Calculated properties

clean Pt(111) surface, tricarbonyl(trimethylenemethane)ruthenium adsorbed on a full inhibitor layer of aniline (bound by aniline → aniline*; 1.8 per nm²), less one molecule per cell,, 1.67 nm² cell
functional: transition-state theory on rev-vdW-DF2//r2SCAN+rVV10
remark: not checked against measurements; with estimated vibrations
kB T² d ln k_des/dT for molecular desorption at 250 °C: 3.32 eV
lg(k_des/s⁻¹), molecular desorption, T = 150 °C: -20.7
lg(k_des/s⁻¹), molecular desorption, T = 250 °C: -13.1
lg(k_des/s⁻¹), molecular desorption, T = 350 °C: -8.0

SiO2 in non-crystalline form, reaction Si-O + CH3OH → Si-OCH3 + H-O of one molecule with one Si-O bond, at one 1.61 Å bond picked as typical, with the attacked Si bonded to 4 O, and the leaving O to 2 Si at an angle of 158° to the bond, in the product
functional: r2SCAN+rVV10
remark: a learned potential made the glass
Bader atomic charge Q of the attacked silicon centre: 3.25 e
Bader effective charge of the departing O atom: -1.46 e
Bader charge of the oxygen from the molecule: -1.39 e
AIM charge on the hydrogen atom being transferred: 0.66 e

CuAu-ordered GaAlAs2 (space group P-4m2), interstitial W, an ordered alloy
functional: r2SCAN
remark: the spin is unsure; a lower state may be missing
number of unpaired electrons per defect of charge +3: 3
number of unpaired electrons per defect of charge +2: 2
number of unpaired electrons per defect of charge +1: 1
number of unpaired electrons per defect of charge 0: 0.0
on-site magnetic moment of W in the +3 charge state, integrated over the PAW sphere: 2.05 μ_B
on-site magnetic moment of W in the +2 charge state, integrated over the PAW sphere: 1.35 μ_B

wurtzite GaN with Ca on 25% of the cation sites and Si on 25% of the cation sites, stress-free, one quasi-random Ga24Ca12Si12N48 cell
functional: r2SCAN+rVV10
average Born effective charge of Ga perpendicular to the c axis: 2.69 e
average Born effective charge of Ga along the c axis: 2.78 e
average Born effective charge of Ca perpendicular to the c axis: 2.21 e
average Born effective charge of Ca along the c axis: 2.28 e
average Born effective charge of Si perpendicular to the c axis: 3.18 e
average Born effective charge of Si along the c axis: 3.17 e

low-density amorphous InGaZnO4 (4.75 g/cm³) with one O atom replaced by F, at an O site originally bonded to Ga at 1.82 Å, In at 2.15 Å, In at 2.16 Å
functional: DD-PBE0
remark: a learned potential made the glass; not checked against measurements; one site in one model
energy of the oxygen vacancy filling reaction with half a molecule of F2 (defect charge 0 unfilled and +1 filled, Fermi level at the conduction band minimum, negative if favoured): -3.71 eV
energy of the oxygen vacancy filling reaction with half a molecule of F2 (defect charge +2 unfilled and +1 filled, Fermi level at the conduction band minimum, negative if favoured): -5.54 eV

polar orthorhombic (Pca2_1) Hf0.5Zr0.5O2, Si on 6.25% of cation sites, uncompensated O vacancies on 3.12% of O sites, stress-free, one quasi-random Hf15Zr15Si2O62 cell, uniform polarization reversal with the polar and spacer layers swapping roles
functional: LDA
remark: the same calculation in r2SCAN+rVV10 missed its lab check; the polar phase is strongly distorted; real films switch at far lower fields
intrinsic coercive field for forward switching, from the steepest slope of the energy path: 7.2 MV/cm
intrinsic coercive field from the maximum slope of the switching path, backward: 5.5 MV/cm

amorphous In-Ga-Zn oxide (In:Ga:Zn = 1:3:2), Ga atom (bonded to 4 O; to 5 O without the defect; 2.24 Å from the defect) at an O vacancy holding one H (charge +1; as H on metal; the missing O was bonded to 3 Ga and 1 Zn; nearest metals Ga at 1.8 Å, Ga at 2.2 Å, Ga at 2.3 Å, Zn at 2.3 Å and Ga at 2.9 Å)
functional: LAK on r2SCAN geometries
remark: such values missed their lab check; a learned potential made the glass
gallium-71 quadrupolar coupling C_Q: -19.3 MHz

gas-phase reaction GaCl2(OAc) → GaCl2 + OAc
functional: ωB97M(2)//PBE0-D3(BJ)
remark: not checked against measurements
bond dissociation enthalpy (BDE) at 298 K: 453.7 kJ/mol

4H-SiC (space group P63mc), interstitial Ti, 4H polytype, charge +3, spin 1/2, about Cs symmetry, nucleus: Si with 4 C at 1.77 to 2.04 Å and 1 Ti at 2.31 Å, 2.31 Å from the atom with the most spin, mean of 2 alike
functional: PBEsol on HSE06 geometries
remark: a mean over unlike nuclei or directions; the isotropic part lacks core polarization
isotropic hyperfine constant a(²⁹Si): 3.07 MHz
A_dip(²⁹Si) (A∥ = A_iso + 2A_dip): -1.35 MHz

O in place of N in the a-HfO2 stack between TaN(001) electrodes, 4.5 Å inside the electrode from interface 1, at a site bonded to 6 Ta, 8.0×10¹³ per cm²
functional: r2SCAN
remark: one site in one model
shortest bond length of the O atom, to Ta: 2.27 angstrom
QTAIM atomic charge of O: -1.45 e

β-Si3N4(0001) covered with NH2 (6.0 nm⁻²) and NH (6.0 nm⁻²), band of the symmetric N-H stretch of hydrogen-bonded NH2 bonded to Si (one mode per cell) at the reacting site after the step N-H* + MoCl5 → N-MoCl4* + HCl, 1.5 nm² cell
functional: rev-vdW-DF2
remark: such values missed their lab check in r2SCAN+rVV10; the product may have lower forms
harmonic frequency ω: 3353 1/cm

P at the Σ17 (530)[001] symmetric tilt boundary in bcc Mo, one solute atom per 0.87 nm²
functional: r2SCAN
remark: this method missed its lab check
solute segregation energy to the lowest-energy site from a substitutional site in bulk Mo (negative if bound): -1.88 eV

hydroxylated m-ZrO2(-111) surface (4.5 bridging OH/nm²), reaction [C5H7O2]* + Ru(tmm)(CO)3 → [C5H7O2]Ru(tmm)(CO)2* + CO (Ru(tmm)(CO)3 = tricarbonyl(trimethylenemethane)ruthenium) at a full inhibitor layer of acetylacetone (enol) (bound by Hacac + OH* → C5H7O2* + H2O; 3.0 per nm²), 1.33 nm² cell
functional: optB88-vdW//r2SCAN+rVV10
remark: not checked against measurements; from a constrained structure, not a true saddle
ΔE‡ relative to the separated reactants: 4.39 eV
energy barrier with respect to the adsorbed state: 5.01 eV

gas-phase dissociative ionization e⁻ + InMe2(PH3) → InMe2⁺ + PH3 + 2 e⁻
functional: PBE0-D3(BJ)//ωB97X-D3(BJ)
remark: not checked against measurements
thermochemical threshold Eth(0 K): 6.08 eV

monoclinic (P21/c) HfO2 with Y on 6.25% of the cation sites and compensating vacancies on 1.56% of the O sites, stress-free, one quasi-random Hf30Y2O63 cell
functional: LDA
minimum pseudocubic lattice parameter: 5.072 angstrom
intermediate axis length of the pseudocubic unit cell: 5.154 angstrom
longest pseudocubic lattice parameter: 5.234 angstrom

gaseous Ir(C2H4), name: (ethylene)iridium
functional: ωB97M-V//ωB97X-D3(BJ)
remark: not checked against measurements; unsure, as CCSD(T) disagrees; a ground state's spin is unsure; spin-contaminated
adiabatic electron affinity EA_ad: 0.48 eV
vertical detachment energy of the anion: 0.48 eV